1. rhombohedral YOF: PBEsol static dielectric constant ε$_{0}$ 12.8
2. In$_{6}$Se$_{5}$S, isolated sheet, -2% uniaxial strain along a shortest lattice vector: PBE+D3(BJ) (remark: doubtful) E$_{vac}$ − E$_{CBM}$ 4.16 eV
3. In3GaSe4 (space group I-42m), on the lattice of In3GaTe4: PBEsol mean nearest-neighbor separation 2.734 angstrom, ⟨d⟩ from the Se site to its 2 NNs 2.560 angstrom
4. Si$_{2}$GeO$_{6}$ (space group C222), +3% biaxial strain in the (100) plane, other dimensions held: PBE0@PBE calculated VBM–CBM gap 6.63 eV
5. TiNbO4 (space group I-4m2), +1.6% biaxial strain in the (001) plane: PW91 calculated VBM–CBM gap 0.00 eV
6. CuPt-ordered Ga$_{0.5}$Al$_{0.5}$As, -1% biaxial strain in the (0001) plane: PBE+D3(BJ) strain energy per atom 2.264 meV/atom, ⟨σ$_{∥}$⟩ (tension positive) -1.620 GPa
7. B$_{2}$NP (space group P3m1): PBE+D3(BJ) mean atomic volume 9.8 Å³/atom
8. AgIn (space group P3m1): r2SCAN (remark: doubtful: the k-mesh, or the interpolation on it, may be too coarse) electronic density of states near the Fermi level (within about 0.2 eV) 0.317 states/eV per atom